- bare (0001)-oriented ruthenium surface, ordered monolayer of the alkyne C14H26 (R-C≡CH → RCC* + ½ H2, R = dodecyl), packing density 5.29 molecules/nm², 1 per supercell: optB88-vdW on rev-vdW-DF2 geometries (remark: not checked against measurements) per-molecule reaction energy ΔE_r (from the uncoated surface and gaseous reactant, ΔE_r < 0 favorable) -3.54 eV
- bare (100)-oriented copper surface, ordered monolayer of the alkyne C6H10 (R-C≡CH → RCC* + ½ H2, R = butyl), packing density 3.94 molecules/nm², 1 per supercell: optB88-vdW on rev-vdW-DF2 geometries (remark: not checked against measurements) per-molecule reaction energy ΔE_r (from the uncoated surface and gaseous reactant, ΔE_r < 0 favorable) -1.36 eV
- bare (0001)-oriented α-Al₂O₃ substrate, ordered monolayer of the thiol C12H10S (R-SH → RS* + H*, R = biphenyl-4-yl, H* on a surface anion), packing density 5.11 molecules/nm², 2 per supercell: rev-vdW-DF2 (remark: not checked against measurements) per-molecule reaction energy ΔE_r (from the uncoated surface and gaseous reactant, ΔE_r < 0 favorable) -1.86 eV, monolayer formation energy per unit area from the uncoated surface and the gas (negative if favourable) -9.5 eV/nm²
- bare (001) surface of the monoclinic polymorph of HfO₂, ordered monolayer of the amine C8H19N (R-NH2 → RNH2*, R = octyl), packing density 2.53 molecules/nm², 2 per supercell: BEEF-vdW on rev-vdW-DF2 geometries (remark: not checked against measurements; includes a rearrangement of the surface) per-molecule reaction energy ΔE_r (from the uncoated surface and gaseous reactant, ΔE_r < 0 favorable) -1.87 eV
- α-SiO₂(0001) (quartz) bearing 9.7 geminal Si-OH groups per nm², ordered monolayer of the silanetriol C6H7F9O3Si (O-H* + R-Si(OH)3 → O-Si(OH)2R* + H2O, R = 1H,1H,2H,2H-perfluorohexyl), packing density 2.44 molecules/nm², 1 per supercell: BEEF-vdW on rev-vdW-DF2 geometries (remark: not checked against measurements; the silanes aren't cross-linked) per-molecule reaction energy ΔE_r (from the uncoated surface and gaseous reactant, ΔE_r < 0 favorable) -0.72 eV
- bare (0001)-oriented cobalt surface, ordered monolayer of the alkyne C10H18 (R-C≡CH → RCC* + ½ H2, R = octyl), packing density 5.44 molecules/nm², 2 per supercell: BEEF-vdW on rev-vdW-DF2 geometries (remark: not checked against measurements) per-molecule reaction energy ΔE_r (from the uncoated surface and gaseous reactant, ΔE_r < 0 favorable) -1.61 eV, surface work function prior to functionalisation 5.14 eV
- bare (110)-oriented molybdenum surface, ordered monolayer of the carboxylic acid C19H38O2 (R-COOH → RCOO* + ½ H2, R = octadecyl), packing density 4.09 molecules/nm², 2 per supercell: rev-vdW-DF2 (remark: not checked against measurements; a carboxylate has bent over, and binds through its carbon too) per-molecule reaction energy ΔE_r (from the uncoated surface and gaseous reactant, ΔE_r < 0 favorable) -3.79 eV, monolayer formation energy per unit area from the uncoated surface and the gas (negative if favourable) -15.5 eV/nm²
- H-terminated Si(100)-(2×1) (one H per dimer atom), ordered monolayer of the alkene C4H8 (Si-H* + R-CH=CH2 → Si-CH2CH2R*, R = ethyl), packing density 3.38 molecules/nm², 2 per supercell: r2SCAN+rVV10 on rev-vdW-DF2 geometries (remark: not checked against measurements) per-molecule reaction energy ΔE_r (from the uncoated surface and gaseous reactant, ΔE_r < 0 favorable) -1.65 eV
- pristine (100) face of TiN, ordered monolayer of the alkyne C6H10 (R-C≡CH → RCC* + ½ H2, R = butyl), packing density 3.2 molecules/nm², 2 per supercell: BEEF-vdW on rev-vdW-DF2 geometries (remark: not checked against measurements) per-molecule reaction energy ΔE_r (from the uncoated surface and gaseous reactant, ΔE_r < 0 favorable) -0.46 eV, surface work function prior to functionalisation 3.15 eV
- bare W(110), ordered monolayer of the thiol C11H24OS (R-SH → RS* + ½ H2, R = 11-hydroxyundecyl), 4.04 molecules per nm², 2 per cell: BEEF-vdW on rev-vdW-DF2 geometries (remark: not checked against measurements) per-molecule reaction energy ΔE_r (from the uncoated surface and gaseous reactant, ΔE_r < 0 favorable) -2.79 eV, surface work function prior to functionalisation 5.07 eV
- pristine (111) face of Cu₂O, ordered monolayer of the phosphonic acid C6H7O3P (R-PO(OH)2 → RPO3H* + H*, R = phenyl, H* on a surface anion), packing density 3.23 molecules/nm², 1 per supercell: r2SCAN+rVV10 on rev-vdW-DF2 geometries (remark: not checked against measurements; a non-stoichiometric surface may be more stable; includes a rearrangement of the surface) per-molecule reaction energy ΔE_r (from the uncoated surface and gaseous reactant, ΔE_r < 0 favorable) -2.65 eV
- 4H-SiC(0001), with one OH on each top Si atom, ordered monolayer of the silanetriol C12H28O3Si (O-H* + R-Si(OH)3 → O-Si(OH)2R* + H2O, R = dodecyl), packing density 3.49 molecules/nm², 2 per supercell: r2SCAN+rVV10 on rev-vdW-DF2 geometries (remark: not checked against measurements; on the hexagonally stacked one of this polytype's two terraces; the silanes aren't cross-linked) per-molecule reaction energy ΔE_r (from the uncoated surface and gaseous reactant, ΔE_r < 0 favorable) -1.35 eV
- clean TiO₂ anatase (101), ordered monolayer of the thiol C2H6S (R-SH → RS* + H*, R = ethyl, H* on a surface anion), packing density 5.17 molecules/nm², 2 per supercell: r2SCAN+rVV10 on rev-vdW-DF2 geometries (remark: not checked against measurements; protons moved, so the layer isn't quite the equation's product) per-molecule reaction energy ΔE_r (from the uncoated surface and gaseous reactant, ΔE_r < 0 favorable) -0.97 eV